Crystal & Space group & System & Functional & Remark & Result \\
\hline
tetragonal Cu$_{4}$SnSb & P4/mmm, No. 123 & - & PET-OMat-S (machine-learned potential) & doubtful: the cell is unstable against strain in DFT & bulk modulus 91 GPa \\
tetragonal Hf$_{3}$Se$_{2}$ & I4/mmm, No. 139 & with the lattice vectors of Hf$_{3}$Te$_{2}$ & r2SCAN+D3(BJ) & without LO-TO splitting & highest zone-center phonon 205 cm⁻¹ \\
tetragonal Mg$_{6}$ZnGa & I4/mmm, No. 139 & - & OFR2 & - & volume 19.8 Å³ per atom \\
Ga2AlBSb4 & P3m1 & +2% biaxial strain in the (0001) plane, other dimensions held & MACE-MPA-0 (machine-learned potential) & without LO-TO splitting & highest zone-center phonon 436 cm⁻¹ \\